Computed values

We ran r²SCAN+rVV10 on CsHgPuTe$_{3}$ (cesium mercury plutonium telluride) (space group No. 11) and found that its EFG tensor eigenvalue V$_{zz}$ for Cs is -2.78 ×10²¹ V/m², its asymmetry parameter of the electric field gradient at Cs is 0.57, its magnitude of the Cs quadrupole coupling constant is 0.230 MHz and its highest nuclear quadrupole resonance frequency of cesium is 0.048 MHz.

When Pd$_{2}$CuGa$_{6}$ intermetallic (space group No. 164) is calculated with r²SCAN, the formation enthalpy is -0.33 eV atom⁻¹.

We ran r²SCAN on ScPtSi$_{2}$ (scandium platinum silicide) (space group No. 63) and found that its Sc 3d partial density of states at the Fermi level per eV per Sc atom is 0.71, its Pt 5d partial density of states at the Fermi level per eV per Pt atom is 0.16 and its Si 3p partial density of states at the Fermi level per eV per Si atom is 0.16.

When margarite-2M1 (CaAl$_{4}$Si$_{2}$O$_{12}$H$_{2}$) is calculated with HSE06, the calculated VBM–CBM gap is 6.60 eV.